First-principles data

[r2SCAN meta-GGA] VSi₂(1 0 2) surface (No. 22): surface energy = 2.12 J/m²